DFT results

| crystal | symmetry | case | theory | remark | result |
|---|---|---|---|---|---|
| Yb₅Ag₃ intermetallic | Fmmm | calcium-for-ytterbium substitution (9-fold site), 1 of 20 replaced | r²SCAN | doubtful: it includes the strain energy of another functional's geometry | substitution energy 0.23 eV |
| ReGaSi (rhenium gallium silicide) | P4/nmm | aluminum-for-gallium substitution, 1 of 16 replaced | r²SCAN | - | unit-cell parameter a 3.188 angstrom; cell length c 8.025 angstrom; mean dopant-site bond length (CN = 14) 2.823 angstrom; atomic volume change ΔΩ/Ω0 -0.073 % |
| ScFe₂GeC | Cmcm | - | GGA-PBEsol | doubtful: it relaxed to a cell whose proportions differ from the given one's by over 8% | V/N 12.4 A^3/atom |
| RhPdNiAl intermetallic | F4̄3m | neutral palladium antisite on the aluminum site, supercell size: 32 atoms, reference: pure elements | DFT-LDA | - | defect formation enthalpy ΔHf 2.91 eV |
| Sr₃Ta₄O₁₂ (strontium tantalum oxide) | Im3̄ | neutral tantalum vacancy, supercell of 38 atoms | GGA-PBEsol | - | DOS near EF (about ±0.4 eV) 0.182 states/eV per atom |
| BaFe₂H₆ (barium iron hydride) | - | thin (101̄1)-oriented layer, slab thickness of about 9 Å, surface indexed in the ordered cell | HSE | - | calculated bandgap energy 0.00 eV |
| HfVO₄ (hafnium vanadium oxide) | - | thin (001)-oriented layer, ~10 Å slab cut parallel to the {110} planes of the tetragonal parent structure | mBEEF | - | DOS near EF (about ±0.2 eV) 0.228 states/eV per atom; spin polarisation near the Fermi level 100 %; largest local spin magnetic moment μ_spin 1.325 μ_B |
| A15 V₃Pt | Pm3̄n | gallium-for-platinum substitution, 1 of 8 replaced | GGA-PBEsol | - | substitution energy 0.57 eV |